{"formula": "Ag2CrBr6", "sg": "R-3", "xc": "DFT-r2SCAN", "remark": "doubtful: the smearing may have much effect on the result", "net moment [μB/atom]": 0.21}